Crystal & Symmetry & Method & Remark & Result \\
\hline
K3Pu3SbSe8 & R-3m & r2SCAN+rVV10 & - & magnetization M 0.93 μ_B/atom \\
V2RuPt2 & C2/m & DFT-r2SCAN & - & zz component of the V electric-field-gradient tensor in its principal axis system 1.32 ×10²¹ V/m²; V quadrupolar asymmetry parameter η$_{Q}$ 0.15; absolute value of the nuclear quadrupole coupling constant of vanadium 1.66 MHz; highest V NQR frequency 0.356 MHz; zz component of the Ru electric-field-gradient tensor in its principal axis system -7.07 ×10²¹ V/m²; Ru quadrupolar asymmetry parameter η$_{Q}$ 0.87 \\
SnHfFe$_{2}$ & No. 225 & DFT-r2SCAN & - & magnetization M 0.00 μ_B/atom \\
CaCr$_{2}$O$_{9}$P$_{2}$ & No. 62 & r2SCAN+U & - & average electron effective mass 7.70 m0 \\
Sn$_{2}$PuSb & No. 123 & r2SCAN+rVV10 & - & reflectivity for light of wavelength 450 nm 60 %; reflectivity for light of wavelength 550 nm 67 %; reflectivity for light of wavelength 633 nm 70 %; reflectivity for light of wavelength 650 nm 71 % \\
CeCs$_{2}$I$_{4}$Br$_{2}$ & No. 12 & r2SCAN+rVV10 & - & centre of gravity of the occupied I 5p states with respect to the top of the valence band -1.15 eV; electron occupation of the 4p subshell per bromine atom 5.4; centre of gravity of the occupied Br 4p states with respect to the top of the valence band -1.76 eV \\
YLa$_{2}$SrS$_{4}$ & No. 10 & DFT-r2SCAN & - & interband part of Im ε(ω) at a photon energy of 0.5 eV 34; interband part of Im ε(ω) at a photon energy of 0.75 eV 8.1; interband part of Im ε(ω) at a photon energy of 1 eV 2.9; interband part of Im ε(ω) at a photon energy of 1.25 eV 1.7; interband part of Im ε(ω) at a photon energy of 1.5 eV 1.4; interband part of Im ε(ω) at a photon energy of 2 eV 2.1 \\
NH$_{4}$InBr$_{4}$ & No. 88 & r2SCAN+rVV10 & - & d$_{NN}$(N–H) 1.03 angstrom; d$_{NN}$(H–Br) 2.49 angstrom; d$_{NN}$(In–Br) 2.53 angstrom \\
TiGeF$_{6}$ & No. 225 & r2SCAN+U shifted to the HSE06 gap & - & static refractive index n(0) 1.63; ε$_{∞}$ 2.65; 589 nm refractive index 1.66; Abbe value 26; lowest photon energy with direct absorption coefficient α$_{dir}$ ≥ 1 μm⁻¹ 4.31 eV; calculated absorption threshold measured from the band-gap energy 0.24 eV \\
cubic GaNiMn$_{2}$ & - & DFT-r2SCAN & metallic, and in good metals electrons carry most of the heat & Pugh ratio (K/G) 3.43; P-wave velocity V$_{P}$ 4.69 km/s; sound velocity v$_{T}$ (shear mode) 2.15 km/s; average speed of sound 2.42 km/s; Debye temperature (Θ$_{D}$) 307 K; glass limit of κ$_{lat}$ 0.91 W/mK \\
ScLaTeO$_{6}$ & No. 163 & r2SCAN shifted to the HSE06 gap & - & lowest photon energy with direct absorption coefficient α$_{dir}$ ≥ 1 μm⁻¹ 5.62 eV; calculated absorption threshold measured from the band-gap energy 0.31 eV; lowest photon energy with direct absorption coefficient α$_{dir}$ ≥ 10 μm⁻¹ 5.88 eV; direct-transition absorption coefficient α(589 nm) 0.00 per μm; η$_{max}$ of an ideal 0.5 μm thick solar cell (direct transitions only) 0.0 % \\
Pd$_{3}$Ti$_{3}$GeSi$_{2}$ & No. 189 & DFT-r2SCAN & - & electron occupation of the 4p subshell per germanium atom 3.2; occupied Ge 4p band centre relative to E$_{F}$ -3.59 eV; electron occupation of the 3p subshell per silicon atom 3.2; occupied Si 3p band centre relative to E$_{F}$ -3.45 eV \\